Simulation summary

## monoclinic zirconium oxide, Cl–Y complex (Cl_{O}–Y_{Zr}), charge -1, spin 1/2, on the O site with 3 Zr at a mean 2.09 Å, about C1 symmetry, nucleus: Zr with 7 O at 2.00 to 2.34 Å, 3.29 Å from the atom with the most spin
r²SCAN on HSE06 geometries results
remark: not checked against measurements
quadrupole interaction constant eQV_zz/h for zirconium-91: 24.3 MHz